{"compound": "Li2CdThTe4", "space_group": "P2/m", "method": "DFT-PBEsol", "remark": "without LO-TO splitting", "highest Γ-point phonon frequency [cm^-1]": 270}
{"compound": "W₂CuAl", "space_group": "Pmmm, No. 47", "method": "EAM (force field)", "remark": "without LO-TO splitting", "highest Γ-point phonon frequency [cm^-1]": 276}
{"compound": "Rb₂NaP", "space_group": "P6₃/mmc, No. 194", "system": "under biaxial strain of -1.5% in the (0001) plane", "method": "DFT-HSE06", "remark": "without LO-TO splitting", "highest Γ-point phonon frequency [cm^-1]": 182}
{"compound": "Ca₂ZnWO₆", "space_group": "I4/m, No. 87", "method": "DFT-HSE06", "remark": "without LO-TO splitting", "highest Γ-point phonon frequency [cm^-1]": 881}
{"compound": "CdGa4Bi4Te", "space_group": "R3m", "method": "PET-OMat-S+D3(BJ) (machine-learned potential)", "remark": "without LO-TO splitting", "highest Γ-point phonon frequency [cm^-1]": 191}
{"compound": "MgNbNi₂", "space_group": "P4/mmm, No. 123", "method": "DFT-HSE06", "remark": "without LO-TO splitting", "highest Γ-point phonon frequency [cm^-1]": 288}
{"compound": "Cd₃Zn₃S₂Se₄", "space_group": "P3m1, No. 156", "method": "DFT-PBEsol", "remark": "without LO-TO splitting", "highest Γ-point phonon frequency [cm^-1]": 316}
{"compound": "AuIn₂", "space_group": "I4/mcm, No. 140", "method": "SevenNet-l3i5 (machine-learned potential)", "remark": "doubtful: it relaxed to a cell whose proportions differ from the given one's by over 8%; without LO-TO splitting", "highest Γ-point phonon frequency [cm^-1]": 119}
{"compound": "CsLaSTe", "space_group": "R3m, No. 160", "method": "DFT-PBEsol", "remark": "without LO-TO splitting", "highest Γ-point phonon frequency [cm^-1]": 198}
{"compound": "Ge2PtS2Te", "space_group": "P3m1", "method": "PET-OMAD-S (machine-learned potential)", "remark": "without LO-TO splitting", "highest Γ-point phonon frequency [cm^-1]": 240}
{"compound": "NaLi₂AgI₄", "space_group": "I4̄2m, No. 121", "system": "-4.5% uniaxial deformation along [110], cell otherwise fixed", "method": "DFT-r2SCAN", "remark": "without LO-TO splitting", "highest Γ-point phonon frequency [cm^-1]": 301}
{"compound": "Cs₂Na₂OIBr", "space_group": "I4mm, No. 107", "method": "r2SCAN+D3(BJ)-ATM", "remark": "without LO-TO splitting", "highest Γ-point phonon frequency [cm^-1]": 298}